{"compound": "α-cristobalite SiO2(101) surface with 4.9 single silanol groups per nm²", "system": "band of the antisymmetric deformation of CH3 bonded to C (mixed with the antisymmetric deformation of CH3 bonded to O; 2 modes per cell) at the reacting site after the step O-H* + Si(nPr)(OMe)3 → O-Si(nPr)(OMe)2* + MeOH, 1.6 nm² supercell", "method": "DFT (PBEsol)", "remark": "not checked against measurements; the product may have lower forms; rough, from few k-points", "infrared intensity (per cell, summed over both in-plane directions) [km/mol]": 16}
{"compound": "low-density a-InGaZnO4 (ρ = 5.53 g/cm³)", "system": "O atom (bonded to 3 Ga and 1 Zn at 1.92 to 2.14 Å), undefected host, quenched structure no. 7", "method": "LAK on r2SCAN geometries", "remark": "such values missed their lab check; a learned potential made the glass", "quadrupole coupling C_Q of ¹⁷O [MHz]": 3.97}